Q: What does r2SCAN meta-GGA give for intermetallic Ti2Al (space group P63/mmc, #194)?
A: The bulk elastic modulus is 122 GPa.

Task: estimate the r2SCAN meta-GGA result for La2MgIr4P3 (lanthanum magnesium iridium phosphide) (space group P-4m2, #115).
Answer: magnitude of the Mg quadrupole coupling constant 3.98 MHz and highest pure quadrupole resonance frequency of magnesium 1.19 MHz

Task: estimate the r2SCAN meta-GGA result for intermetallic HfZrGa2 (space group I41md, #109).
Answer: plasma energy ħω_p 3.39 eV, Fermi-surface rms average of vF 4.41 ×10⁵ m/s, ρ0λ product 19.4 ×10⁻¹⁶ Ω m², minimum unscreened plasma frequency 2.32 eV, largest intraband plasma frequency 3.81 eV and electrical resistivity times electron mean free path (ρ·λ) for transport along the best axis 15.3 ×10⁻¹⁶ Ω m²

Q: What does r2SCAN meta-GGA give for natrochalcite-type RbCu2H3Se2O10?
A: The energy above the hull (EAH) is 0.0 meV per atom, the energy of cohesion is 3.70 eV per atom and the density is 4.12 g cm⁻³.